| Formula | Space group | System | Functional | Remark | me* [mₑ] |
|---|---|---|---|---|---|
| Ni2HfSnO6 | R3 | - | DFT-PBE | - | 2.32 |
| In3Ga2AlP6 | P3m1, no. 156 | - | DFT-PBEsol | - | 0.11 |
| GePH6F | - | sheet | PBE+D3 | - | 0.60 |
| Ga2Al3P4As | R3m | - | DFT-PBE | doubtful | 0.37 |
| Ge4S2SeTe | Pm, no. 6 | - | LDA (VWN) | doubtful | 0.32 |
| MgSiAs2O8 | Amm2 | +2% uniaxial strain along [010], other dimensions held | DFT-PBEsol | - | 0.39 |
| GeSi3O8 | Cmmm, no. 65 | +2.4% biaxial strain parallel to (001), zero out-of-plane strain | DFT-PBEsol | - | 0.38 |
| La2Ti2O7 | Cmc2_1, no. 36 | +3% biaxial strain parallel to (001), zero out-of-plane strain | DFT-PBEsol | - | 1.66 |